First-principles data

formula & symmetry & case & theory & average DOS within approximately ±0.4 eV of the Fermi level [states/eV per atom] \\
\hline
Nb2C & P-3m1 & N substituting for C, under -1% of biaxial strain in the (0001) plane, 11.1% N & AM05 & 0.463 \\
LiPdAl2 & Fm-3m & - & rSCAN & 0.203 \\